Simulation summary

With optB88-vdW, we obtain for neutral hydrogen at an interstitial site (H_i) in Ge13Si3 (space group Cm) (calculated in a cell of 32 atoms) a calculated gap between filled and empty levels of 0.000 eV.